Computed values

With DFT (r2SCAN), we obtain for GaMnTa$_{6}$ in Pm$\bar{3}$, No. 200 a log moment slope with log volume of 2.06 and a hydrostatic bulk modulus of 183 GPa.
Calculations on Li3CrPu3S8 in R-3m with DFT (r2SCAN) yield a sizes of spin moments (with spin-orbit coupling, Cr) of 2.78 μB.